## wurtzite AlN (P63mc), Ge on Al's site next to Si on Al's site, charge +1, spin 1/2, about Cs symmetry, nucleus: N with 3 Al at 1.90 to 1.91 Å and 1 Ge at 1.93 Å, 1.93 Å from the atom with the most spin, mean of 2 alike
r2SCAN on HSE06 geometries results
remark: this charge is never the stable one
¹⁴N nuclear quadrupole coupling constant: 1.73 MHz
net unpaired spin inside the atomic Voronoi polyhedron: 0.058 electrons

## c-boron nitride, Mg–Si complex (Mg_B–Si_B), charge +1, spin 1/2, about Cs symmetry, nucleus: N with 3 B at 1.53 to 1.54 Å and 1 Mg at 1.84 Å, with the most spin
r2SCAN on HSE06 geometries results
¹⁴N nuclear quadrupole coupling constant: -0.23 MHz
net unpaired spin inside the atomic Voronoi polyhedron: 0.347 electrons